r2SCAN meta-GGA gives ordered Mg<sub>0.5</sub>Zn<sub>0.5</sub>O (space group P3m1) (at 600 kelvin) a lattice thermal conductivity (a) of 5.1 W/(m K), a lattice thermal conductivity (b) of 5.1 W/(m K) and a lattice thermal conductivity (c) of 3.8 W/(m K).
r2SCAN+U predicts that ε-FeO(OH) (at 300 kelvin) has a lattice thermal conductivity (a) of 17 W/(m K), a lattice thermal conductivity (b) of 10 W/(m K) and a lattice thermal conductivity (c) of 12 W/(m K). Experiment gives FeO(OH) (goethite, Pnma) a thermal conductivity of 2.91 W/(m K) (polycrystal, 298 K).
r2SCAN meta-GGA predicts that La2Mn2O3Se2 (space group I4/mmm) (at 300 K) has a lattice thermal conductivity (a) of 3.4 W/(m K), a lattice thermal conductivity (b) of 3.4 W/(m K) and a lattice thermal conductivity (c) of 0.81 W/(m K).
r2SCAN meta-GGA gives KNd2NbO6 (space group C2/m) (at 600 K) a lattice thermal conductivity of 2.4 W/(m K), an isotopically pure lattice thermal conductivity of 2.4 W/(m K), a lattice thermal conductivity in 100 nm grains of 2.0 W/(m K), a lattice thermal diffusivity of 0.92 mm²/s, an isochoric heat capacity of 2.57 MJ/(m³ K) and a heat capacity weighted anharmonic linewidth percent of frequency of 5.4.